Computed values

r2SCAN ΔSCF on r2SCAN+rVV10 geometries gives a C atom (in C12H30HfN3; bonded to 3 H and C; one of 6 alike) of the adsorbed product of the step O-H* + Hf(NEt2)4 → O-Hf(NEt2)3* + HNEt2 on α-cristobalite SiO2(101) with 4.9 single silanols per nm² (coverage 0.61 per nm²) (remark: its lab check passed, but had no case like this; the product may have lower forms) a BE(C 1s) relative to E_vac of the surface prior to adsorption (single-line experimental calibration) of 289.82 eV.

HSE06 ΔSCF on r2SCAN+rVV10 geometries predicts that a C atom (bonded to 2 F, and to O and Al of the surface) of intact adsorbed CF2 on Al2O3 (amorphous, 7.2 surface OH per nm²) (at a coverage of 0.90/nm²) (remark: its lab check passed, but had no case like this; one small patch, and a learned potential made the glass; the surface is metastable, as it has a lower form; at best metastable, as a reacted form is lower; a bond of the surface opens) has a BE(C 1s) relative to E_vac of the surface prior to adsorption (single-line experimental calibration) of 294.49 eV.